Crystal	Space group	System	Functional	Remark	Result	expt.
monoclinic HfO$_{2}$	P2$_{1}$/c	H$_\text{i}$–Ca$_\text{Hf}$ complex, charge state 0, total spin 1/2, approximate point group C1	PBEsol on HSE06 geometries	this charge is never the stable one	total calcium spin population 0.01 electrons; total hydrogen spin population 0.00 electrons; total hafnium spin population -0.03 electrons; total oxygen spin population 1.02 electrons	-
ZnF$_{2}$(110) surface	-	reaction Zn* + 2 F* + 2 iPrOH(g) → Zn vacancy + Zn(OiPr)2(g) + 2 HF(g) at a top Zn atom (originally bonded to 5 F), 1.65 nm² surface cell	rev-vdW-DF2//r2SCAN+rVV10	r2SCAN+rVV10 missed its lab check on which materials etch	net reaction energy per atom removed 3.68 eV	-
interstitial H near the interface of HfO2 on GaAs(110)	-	1.9 Å into the GaAs from interface 2, the lower (110) face of GaAs against HfO2, bonded to 1 As + 1 Ga at charge +1, bonded to 1 Ga at charge -1, Fermi level at the VBM of GaAs, against H2 molecules	HSE	one site in one model; not checked against measurements	ΔH$_{f}$ (q = 0) 1.83 eV	-
theta-Al$_{2}$O$_{3}$	-	V$_\text{Al}$–N$_\text{O}$ complex, charge -3, spin 1/2, on the Al site with 4 O at a mean 1.77 Å and the O site with 3 Al at a mean 1.83 Å, about Cs symmetry, nucleus: Al with 6 O at 1.80 to 2.08 Å, part of the defect, 6.52 Å from the atom with the most spin	HSE	the isotropic part lacks core polarization	isotropic ²⁷Al HFCC 0.01 MHz; axial part b of the aluminum-27 hyperfine interaction (A∥ = A$_{iso}$ + 2b) 0.07 MHz	-
the gas-phase protolysis RuO(OH)F3 + H2O → RuO(OH)2F2 + HF	-	-	CCSD(T)//ωB97X-D3(BJ)	the same calculation in ωB97M-V missed its lab check on activation energies; its basis overbinds saddles with such heavy atoms, so the barrier is probably too low	activation enthalpy at 298 K relative to the separated reactants on the singlet surface 1.0 kJ mol⁻¹	-
the gas-phase dissociative electron attachment e⁻ + In(SiMe3)Cl2 → InCl2⁻ + SiMe3	-	-	CCSD(T)//ωB97X-D3(BJ)	not checked against measurements	thermochemical threshold at 0 K -0.48 eV	-
ZnSe	-	point defect Fe$_\text{Zn}$, most favourable atomic arrangement for each defect charge	HSE	not checked against measurements	trap level E$_{t}$ − E$_{v}$ (0/+) 0.31 eV; pressure derivative of the (+1/0) level position above the valence-band maximum -11 meV/GPa; pressure coefficient of the depth of the (+1/0) charge transition level below the conduction band edge 83 meV/GPa	ZnSe (F-43m): defect level above the valence band = 1.25 eV (for Fe, donor (0/+), substitutional on cation site)
bcc W Σ13 (510)[001] symmetric tilt grain boundary containing N	-	lowest-energy interstitial site, one solute atom per 0.77 nm²	r²SCAN	this method missed its lab check	E$_{seg}$ relative to an interstitial site in bulk W (negative if bound) -2.71 eV	-